First-principles data

Task: estimate the GGA-PBEsol result for LaThPbSb (Cmm2).
Answer: magnetization M 0.0 μB/atom

Q: What does r²SCAN give for Gd₂RuPd (#123)?
A: The calculated band gap E_g is 0.0 eV.

Task: estimate the r2SCAN, quasi-harmonic to first order result for La₂Zr₂O₇ (#227).
Answer: mean linear thermal expansion coefficient at 300 K from r2SCAN 9.7 ppm/K, r²SCAN mean coefficient of linear thermal expansion (CLTE) between 300 and 1000 K 10.8 ppm/K and thermodynamic Gruneisen parameter γ_th at T = 300 K from the r2SCAN meta-GGA 2.08
In experiments on it, the linear thermal expansion coefficient is 9.1 10⁻⁶/K (pyrochlore, 303 to 1273 K).

Q: What does r²SCAN give for the (221) surface of B2 NiGa (Pm-3m) (no spin)?
A: The E_surf is 1.5 J m⁻².

Q: What does PBEsol give for Si: silicon with 1 B and 2 P added, and 2 Si removed, in charge state +1, structure eda850?
A: The net change in energy since the start is -0.05 eV.

Task: estimate the HSE06 defect energies in mass action result for Nb-doped WSe₂ (10^19.8 cm⁻³) grown at 600 °C with an anion share of 0.1.
Answer: log10 of the free hole concentration p in cm⁻³ 19.00 and supersaturation (μ − μ_sat) -0.286 eV

Q: What does r2SCAN+rVV10 give for Ba4Ag3F11 (R3m)?
A: The atomic volume is 19 Å³/atom.

Q: What does band alignment in G0W0 (on r2SCAN's bands) give for the (0001) TlAs₄O₆I surface (#191)?
A: The G0W0 ionization potential of the most stable surface is 7.26 eV and the EA (G0W0) is 2.75 eV.

Task: estimate the r²SCAN result for GdCuO₂ (#166).
Answer: atomic volume 16 Å³/atom

Q: What does r2SCAN+rVV10 give for the (1 1 0) C11b Hf₂Cu surface?
A: The E_surf is 2.3 J m⁻².

Q: What does GW (G₀W₀@r2SCAN) give for Na5Sc3O6F2 (R-3m)?
A: The calculated band gap E_g is 7.2 eV.

Q: What does r2SCAN+rVV10 give for Cs₂Pd₆Tl₃Pb₇ (#6)?
A: The theoretical density is 10.31 g/cm³, the decomposition energy (negative if stable) is 49 meV per atom, the crystal binding energy relative to isolated atoms is 3.40 eV/atom and the N(E_F) is 0.55 per eV per atom.

Task: estimate the r2SCAN+rVV10 result for MgBe₂N₂ (#164).
Answer: ΔE_f -1.3 eV/atom

Q: What does PBEsol give for Cu: the Cu(100) surface with 1 Cu and 2 Si added, structure 831f54?
A: The net change in energy since the start is -0.15 eV.

Q: What does r²SCAN give for Zr₃Pd₅ (#129)?
A: The ΔE_f is -0.7 eV/atom.

Task: estimate the r²SCAN result for NbGa₂ (#63).
Answer: ΔE_f -0.3 eV/atom